Computed values

amorphous InGaZnO4, O atom (bonded to 2 In, 1 Ga and 1 Zn; 2.67 Å from the defect) at interstitial H (charge -1; as H on metal; nearest metals Zn at 1.6 Å, In at 1.9 Å, Zn at 2.6 Å, Ga at 3.0 Å and In at 3.3 Å) / r2SCAN meta-GGA (remark: not checked against measurements; a learned potential made the glass; usually not the lowest form at this charge; without the cell's charged background, about 0.2 eV higher per unit of positive charge; with the core hole its sign may differ) / O 1s binding energy shift without final-state effects, relative to the O average in the defect-free film -0.04 eV / change in the atom's initial-state O 1s binding energy on introducing the defect -0.37 eV